First-principles data

r²SCAN+rVV10 gives an O atom (in CH3O3S; bonded to S; accepting 2 H bonds from O) of the adsorbed product of the step OH* + MeSO3H → O3SMe* + H2O on (101) surface of α-cristobalite SiO$_2$ with a single-silanol density of 4.9 nm⁻² (coverage 0.61 per nm²) (remark: the product may have lower forms) an internuclear distance of the oxygen-sulfur bond of 1.45 Å, a min. accepted H-bond length (H···A, donor O) of 1.78 Å and a Δz above the uppermost heavy atom of the adsorbate-free surface of 1.0 Å.